* monoclinic V2MnBr6 in C2/m, 2D form, 1-layer-thick film: r2SCAN+rVV10 (remark: not the ground state) mean electron effective mass 1.27 m_e
* trigonal RbPtO6I in P312: GGA-PBEsol (remark: doubtful) mean electron effective mass 1.18 m_e